Computed values

[r²SCAN] cubic sodium tungsten bronze (WNaO3), (211) slab: surface energy σ = 1.4 J m⁻²
[AFQMC on cohesion (against r2SCAN)] BeSnN2 in I-42d: cohesive energy correction ΔE_coh from AFQMC = 0.04 eV per atom
[r²SCAN] Mg3Ca4H14 in No. 189, (20-21) slab: surface energy σ = 0.7 J m⁻²
[r²SCAN] Sr2TeCl2 in P-3m1, (0001) surface: ionisation energy = 5.6 eV
[r²SCAN] Al3Y5C4 in No. 127, (310) slab: surface energy σ = 1.6 J m⁻²
[r²SCAN] WCaBa2O6 in No. 87: E_f = -3.1 eV per atom
[r²SCAN] Cu3AsO4 in No. 121: volume = 12 Å³ per atom
[r²SCAN] VZn2O4 in No. 91, (110) slab: ionisation energy = 4.6 eV